{"compound": "NdGdS3", "space_group": "Cmcm", "method": "r2SCAN meta-GGA", "hole mass (along c) [m_e]": 0.35, "hole mass (along a) [m_e]": 1.4, "hole mass (along b) [m_e]": 1.5}